Simulation summary

With r²SCAN+rVV10, we obtain for a (21$\bar{3}$1) slab of AsF$_5$ (#194) a surface formation energy of 0.1 J/m2.
With r²SCAN+D4, we obtain for a (100) slab of C$_{12}$TeF$_{10}$ (#4) a surface formation energy of 0.1 J/m2.
With r2SCAN, we obtain for a (010) slab of ZrSnO$_4$ (#13) a surface formation energy of 1.4 J/m2.
With r2SCAN, we obtain for a (01$\bar{1}$8) slab of ordered MgSe$_{0.5}$S$_{0.5}$ (#160) a surface formation energy of 0.6 J/m2.
Calculations on a (100) slab of ZnSiBi$_2$ (#122) with r²SCAN+rVV10 yield a surface formation energy of 0.6 J/m2.
With r2SCAN, we obtain for a (210) slab of TlAsO$_2$ (#57) a surface formation energy of 0.2 J/m2.
Calculations on a (112) slab of Zr$_9$S$_2$ (#141) with r2SCAN yield a surface formation energy of 1.6 J/m2.
Calculations on the (10-10) surface of Zr2GaN (P63/mmc) with r2SCAN yield a surface formation energy of 1.6 J/m2.
With r2SCAN, we obtain for a (0001) slab of Nd$_2$Al$_3$Si (#191) a surface formation energy of 1.5 J/m2.
With r2SCAN, we obtain for a (013) slab of Lu$_4$CoGe$_8$ (#25) (spin-unpolarized) a surface formation energy of 1.1 J/m2.
With r2SCAN, we obtain for a (2$\bar{1}$$\bar{1}$2) slab of CaAs$_2$O$_6$ (#162) a surface formation energy of 1.0 J/m2.
Calculations on a (001) slab of Sr$_4$LaO(BO$_3$)$_3$ (#8) with r2SCAN yield a surface formation energy of 0.9 J/m2.
With r2SCAN, we obtain for a (001) slab of Cu$_2$HgSiSeS$_3$ (#8) a surface formation energy of 0.3 J/m2.
Calculations on the (3-2-12) surface of V8Co (R-3) with r2SCAN yield a surface formation energy of 2.8 J/m2.
With r2SCAN, we obtain for a (102) slab of YFe$_2$Ge$_2$ (#139) a surface formation energy of 1.4 J/m2.
Calculations on a (310) slab of Mg$_2$OsH$_4$ (#63) with r²SCAN+rVV10 yield a surface formation energy of 1.0 J/m2.
With r2SCAN, we obtain for a (11$\bar{2}$0) slab of Fe$_6$CoGe (#166) a surface formation energy of 2.2 J/m2.
With r²SCAN+rVV10, we obtain for the (102) surface of AgCd2AlS4 (I-42m) a surface formation energy of 0.7 J/m2.
Calculations on a (010) slab of Ag$_3$AsSe$_4$ (#31) with r2SCAN yield a surface formation energy of 0.1 J/m2.
Calculations on a (001) slab of Ba$_2$AgO$_3$ (#71) with r2SCAN yield a surface formation energy of 0.6 J/m2.
With r2SCAN, we obtain for the (114) surface of Hg3BeS4 (I-42m) a surface formation energy of 0.4 J/m2.
With r2SCAN, we obtain for a (031) slab of Ti$_3$Mo$_3$B$_4$ (#38) a surface formation energy of 3.3 J/m2.
With r²SCAN+rVV10, we obtain for a (20$\bar{1}$) slab of SbB$_3$O$_6$ (#5) (remark: may be polar) a surface formation energy of 1.1 J/m2.
Calculations on the (101) surface of LaCo9Si4 (I4/mcm) with r2SCAN yield a surface formation energy of 2.2 J/m2.
Calculations on the (131) surface of Mg5P8 (C2/m) with r2SCAN yield a surface formation energy of 0.6 J/m2.
Calculations on a (105) slab of In$_4$GeS$_3$ (#139) with r2SCAN yield a surface formation energy of 0.4 J/m2.
With r²SCAN+rVV10, we obtain for a (203) slab of P$_2$O$_3$F$_4$ (#63) (remark: perhaps lowered by a distortion) a surface formation energy of 0.1 J/m2.
Calculations on a (10$\bar{1}$1) slab of TaAg$_2$ (#191) with r2SCAN yield a surface formation energy of 1.7 J/m2.
Calculations on a (0001) slab of Zr$_5$CuSn$_3$ (#193) with r2SCAN yield a surface formation energy of 1.6 J/m2.
With r²SCAN+rVV10, we obtain for a (10$\bar{1}$1) slab of SrP (#189) (remark: may be polar) a surface formation energy of 0.9 J/m2.
With r2SCAN, we obtain for the (001) surface of Zr3S (P42/n) a surface formation energy of 1.7 J/m2.
With r2SCAN, we obtain for a (02$\bar{2}$1) slab of ordered ScTe$_{0.5}$S$_{0.5}$ (#160) a surface formation energy of 0.9 J/m2.